DFT results

Crystal & Symmetry & Case & Method & Remark & Conduction band minimum below the vacuum level [eV] \\
\hline
magnesium niobium oxide (Mg$_2$Nb$_2$O$_7$) & C2/m & (110)-oriented surface, 5.2 Å film & PBEsol & - & 3.6 \\
silver palladium fluoride (Ag$_2$PdF$_4$) & - & slab cut parallel to the (010) plane, about 9 Å thick (on the ordered crystal's own axes), with Cl for the outermost F & LDA & - & 5.0 \\
P$_2$WO$_8$ & - & point defect $\mathrm{N_{P}}$ in a sheet, 1 in 6 & PBEsol & doubtful: the cell isn't fully relaxed & 7.9 \\
ScCuSSe (100) surface & C2/m & 12.4 Å film & r²SCAN & - & 3.9 \\
MgCdS2 & P-4m2 & (100) surface, 18.3 Å film & PBEsol & - & 4.1 \\
yttrium scandium aluminum nitride (Y$_2$Sc$_2$AlN$_5$) & C2/m & (100)-oriented surface, 18.8 Å film & HSE12s & - & 2.7 \\
Sr$_3$AsBi (100) surface & Pmmn & 9.6 Å film & HSE06 & - & 3.4 \\
SbSe2 & C2/m & sheet, 2 layers & HSE12s & doubtful & 3.9 \\